## Co6Pd (I4/mmm)
r2SCAN results
density of states within about 0.2 eV of the Fermi level: 0.752 states/eV per atom
spin polarisation near the Fermi level: -61.24 %
largest spin moment on one atom: 2.049 μB

## Ca6ZnGa (100) (I4/mmm), 5.2 Å film
LDA results
density of states within about 0.2 eV of the Fermi level: 0.930 states/eV per atom

## Sc4AsS3 (100) (I4/mmm), 10.4 Å film
r2SCAN+D3(BJ)-ATM results
density of states within about 0.2 eV of the Fermi level: 0.573 states/eV per atom

## FeCo2Ni2 (R-3m), (10-11) surface, 6.4 Å film
PBEsol results
density of states within about 0.2 eV of the Fermi level: 1.184 states/eV per atom
spin polarisation near the Fermi level: -73.50 %
largest spin moment on one atom: 2.769 μB